Computed values

Within transition-state theory on HSE06-D3(BJ)//r2SCAN+rVV10, the reaction [C5H9N2]* + RuO4 → [C5H9N2]O2RuO2* at a full inhibitor layer of 1,3-dimethylimidazol-2-ylidene (bound by IMe + H* → C5H9N2*; 0.7 per nm²) on methylated a-SiO₂ representing SiOCH, with surface densities of 2.8 nm⁻² for Si-CH₃ and 1.4 nm⁻² for OH (cell footprint 1.45 nm², gas pressure set to 10 Pa) (remark: not checked against measurements; a product has no bond to the surface, and might desorb; an unconfirmed saddle; one patch of a glass that a learned potential made; the product can fall back, so it assumes a further step that takes 1 s; the slab may have a lower form; with estimated vibrations) is found to have a base-10 logarithm of the per-site net rate in s⁻¹ at 150 °C, assuming no competing reactions of -2.3, a base-10 logarithm of the per-site net rate in s⁻¹ at 250 °C, assuming no competing reactions of -1.8 and a base-10 logarithm of the per-site net rate in s⁻¹ at 350 °C, assuming no competing reactions of -1.4.
Within transition-state theory on optB88-vdW//r2SCAN+rVV10, the reaction HfCl4 → HfCl3* + Cl* at a full inhibitor layer of trimethoxy(phenyl)silane (bound by SiPh(OMe)3 → SiC9H13O3* + ½ H2; 1.3 per nm²) on clean W(110) surface (cell footprint 1.48 nm², gas pressure set to 10 Pa) (remark: not checked against measurements; with estimated vibrations) is found to have a base-10 logarithm of the per-site net rate in s⁻¹ at 150 °C, assuming no competing reactions of 4.2, a base-10 logarithm of the per-site net rate in s⁻¹ at 250 °C, assuming no competing reactions of 4.1 and a base-10 logarithm of the per-site net rate in s⁻¹ at 350 °C, assuming no competing reactions of 3.5.
The reaction [C2H3O2]* + MoCl5 → Cl* + [C2H3O2]MoCl4 at a full inhibitor layer of acetic acid (bound by AcOH + NH2* → C2H3O2* + NH3; 4.3 per nm²) on a-Si₃N₄ with 4.3 NH₂/nm² and 4.3 NH/nm² (cell footprint 1.16 nm², gas pressure set to 10 Pa) was studied in transition-state theory on r2SCAN+rVV10 (remark: not checked against measurements; an unconfirmed saddle; its edge-sharing tetrahedra may be unusually reactive; one patch of a glass that a learned potential made; the slab has a lower form; with estimated vibrations), where its base-10 logarithm of the per-site net rate in s⁻¹ at 250 °C, assuming no competing reactions equals -14.1, its base-10 logarithm of the per-site net rate in s⁻¹ at 400 °C, assuming no competing reactions equals -11.4 and its base-10 logarithm of the per-site net rate in s⁻¹ at 550 °C, assuming no competing reactions equals -9.7.
Within transition-state theory on r2SCAN+rVV10, the reaction OH* + iPrOH → OiPr* + H2O (iPrOH = isopropanol) on amorphous HfO₂ surface bearing 6.7 OH groups per nm² (cell footprint 1.19 nm², gas pressure set to 10 Pa) (remark: this method missed its lab check on sticking probabilities; one patch of a glass that a learned potential made) is found to have a base-10 logarithm of the per-site net rate in s⁻¹ at 150 °C, assuming no competing reactions of 3.7, a base-10 logarithm of the per-site net rate in s⁻¹ at 250 °C, assuming no competing reactions of 4.1, a base-10 logarithm of the per-site net rate in s⁻¹ at 350 °C, assuming no competing reactions of 4.0 and a base-10 logarithm of the per-site net rate in s⁻¹ at 450 °C, assuming no competing reactions of 3.8.
Within transition-state theory on r2SCAN+rVV10, the reaction [C2H2N3]H* + Hf(NMe2)4 → [C2H2N3]Hf(NMe2)3* + HNMe2 (Hf(NMe2)4 = tetrakis(dimethylamido)hafnium) at a full inhibitor layer of 1,2,4-triazole (bound by triazole → C2H3N3*; 3.8 per nm²) on clean Ru(0001) surface (cell footprint 1.57 nm², gas pressure set to 10 Pa) (remark: not checked against measurements; with estimated vibrations) is found to have a base-10 logarithm of the per-site net rate in s⁻¹ at 150 °C, assuming no competing reactions of -5.5, a base-10 logarithm of the per-site net rate in s⁻¹ at 250 °C, assuming no competing reactions of -5.8 and a base-10 logarithm of the per-site net rate in s⁻¹ at 350 °C, assuming no competing reactions of -5.9.
Within transition-state theory on r2SCAN+rVV10, the reaction C6H17N2Si* + H2 → SiMe2(NMe2)2 + H* at a full inhibitor layer of bis(dimethylamino)dimethylsilane (bound by SiMe2(NMe2)2 → SiC6H17N2* + ½ H2; 2.0 per nm²) on clean Mo(110) surface (cell footprint 1.54 nm², gas pressure set to 10 Pa) (remark: this method missed its lab check on layers' densities and losses; a barrierless path may exist; a higher saddle may lie on the way; the loss may only thin the layer) is found to have a base-10 logarithm of the per-site net rate in s⁻¹ at 150 °C, assuming no competing reactions of -1.4, a base-10 logarithm of the per-site net rate in s⁻¹ at 250 °C, assuming no competing reactions of 1.5, a base-10 logarithm of the per-site net rate in s⁻¹ at 350 °C, assuming no competing reactions of 2.9 and a base-10 logarithm of the per-site net rate in s⁻¹ at 450 °C, assuming no competing reactions of 3.0.
The reaction C6H5O* + H* → phenol at a full inhibitor layer of phenol (bound by phenol + OH* → C6H5O* + H2O; 3.6 per nm²) on amorphous Al₂O₃ surface bearing 7.2 OH groups per nm² (A = 1.11 nm² per cell) was studied in transition-state theory on HSE06-D3(BJ)//r2SCAN+rVV10 (remark: r2SCAN+rVV10 missed its lab check on layers' densities and losses; one patch of a glass that a learned potential made; the loss may only thin the layer; the slab has a lower form), where its base-10 logarithm of the per-site net rate in s⁻¹ at 150 °C, assuming no competing reactions equals 3.7, its base-10 logarithm of the per-site net rate in s⁻¹ at 250 °C, assuming no competing reactions equals 6.4, its base-10 logarithm of the per-site net rate in s⁻¹ at 350 °C, assuming no competing reactions equals 8.1 and its base-10 logarithm of the per-site net rate in s⁻¹ at 450 °C, assuming no competing reactions equals 8.9.